DFT results

the reaction Si(CH3)3(OC(CH3)(CHC(CH3)(O)))* → acac* + Si(CH3)3* on Cu(111), acac: acetylacetonate by rev-vdW-DF2 → O-Si separation at the saddle point for the dissociating bond 2.10 Å, ν‡ (magnitude of the imaginary frequency, fixed slab) 180 cm^-1, net atomic Bader charges summed over the adsorbate in the transition state -0.34 e, E_ZPE(TS) − E_ZPE(IS) -0.06 eV